{"formula": "ZnGaInO4", "sg": "P2/m, #10", "case": "V_Ga-Hf_In, Ga and Zn ordered in rows, charge -1, spin 1/2, on the In site with 6 O at a mean 2.19 Å, about C1 symmetry, nucleus: O with 2 Ga at 1.89 to 1.91 Å and 1 Zn at 2.00 Å, 2.59 Å from the atom with the most spin", "xc": "HSE06", "isotropic hyperfine parameter a for ¹⁷O [MHz]": -7.24, "oxygen-17 anisotropic hyperfine constant b, defined by A∥ = a + 2b [MHz]": -6.91, "CQ(¹⁷O) [MHz]": 4.99, "ηQ": 0.55, "N↑ − N↓ in the atom's Voronoi cell [electrons]": 0.035, "l = 0 projected spin population in the atom's PAW sphere [electrons]": 0.001}
{"formula": "clean Mo(110) surface after uptake of 14.3 Cl atoms/nm²", "case": "removal of one surface atom as MoCl3(g), 0.84 nm² surface cell", "xc": "RPBE//r2SCAN+rVV10", "remark": "not checked against measurements; a rebuilt layer, which a real surface needn't reach; an upper bound", "energy of removal at the most favourable site found, using surface ligands where any are needed [eV]": 0.08}
{"formula": "silanol-terminated SiO2 (α-cristobalite, (101) face) with 4.9 single ≡Si–OH sites per nm²", "case": "W atom (in C10H24N3W; bonded to 3 N, and to O of the surface) of the adsorbed product of the step O-H* + W(NtBu)2(NMe2)2 → O-W(NtBu)2(NMe2)* + HNMe2, coverage 0.61 × 10¹⁴ cm⁻²", "xc": "r2SCAN on r2SCAN+rVV10 geometries", "remark": "the product may have lower forms", "ground-state QTAIM charge of W [e]": 2.50, "QTAIM charge of W in the presence of the core hole, including the hole's charge [e]": 2.26, "ΔN_Bader of the adsorbate (core-hole state minus ground state, overestimates charge transfer)": 0.20}
{"formula": "amorphous HfO2 surface bearing 6.7 OH groups per nm²", "case": "reaction [C4H9S]* + HfI4 → I* + [C4H9S]HfI3 at a full inhibitor layer of butanethiol (bound by BuSH + OH* → C4H9S* + H2O; 3.3 per nm²), less one molecule per cell,, 1.19 nm² slab cell, gas phase at 10 Pa", "xc": "transition-state theory on optB88-vdW//r2SCAN+rVV10", "remark": "not checked against measurements; from a constrained structure, not a true saddle; in the adsorbed product the ligand only bridges to the surface; one patch of a glass that a learned potential made; with estimated vibrations", "log10 of the net rate per site in s⁻¹ at 150 °C, ignoring competing reactions": -1.6, "log10 of the net rate per site in s⁻¹ at 250 °C, ignoring competing reactions": 2.0, "log10 of the net rate per site in s⁻¹ at 350 °C, ignoring competing reactions": 3.0}
{"formula": "amorphous Al2O3", "case": "reaction Al-O + H2 → Al-H + H-O of one molecule with one Al-O bond, at one 1.72 Å bond picked for a low transition state, with the attacked Al bonded to 4 O, and the leaving O to 3 Al at angles of 127° and 148° to the bond", "xc": "transition-state theory on r2SCAN+rVV10", "remark": "not checked against measurements; a learned potential made the glass; other bonds change too; the search is unsure in glasses with a metal; the attacked bond doesn't fully break; a higher saddle may lie on the way; no tunnelling or back reaction", "log10 rate coefficient (s⁻¹, molecule already at the bond, 400 °C)": 7.0, "log10 rate coefficient (s⁻¹, molecule already at the bond, 900 °C)": 9.1}
{"formula": "Al on Zn's site with added H near the interface of amorphous HfO2 on amorphous InGaZn4O7", "case": "0.1 Å into the amorphous InGaZn4O7 from interface 1", "xc": "HISS", "remark": "one site in one model; not checked against measurements", "DFT reaction energy of passivation against H2 molecules, EF at mid-gap in amorphous InGaZn4O7 (negative values exothermic) [eV]": -1.96}